Simulation summary

crystal  space group  method  calculated VBM–CBM gap [eV]
As2Mg2Zn  #11  DD-RSH-CAM with spin-orbit coupling  1.17
Sc7V9O24  P1  r2SCAN+U  1.04